{"formula": "hydroxylated α-Al2O3(0001) surface with 15.3 bridging OH groups per nm²", "case": "Al atom (bonded to 3 N, and to O of the surface) of intact adsorbed Al(NMe2)3, coverage 0.73 per nm²", "xc": "HSE06 ΔSCF on r2SCAN+rVV10 geometries", "remark": "not checked against measurements", "core-level Al 2p3/2 binding-energy shift (relative to Al bonded to 3 N in gaseous Al(NMe2)3) [eV]": -1.35}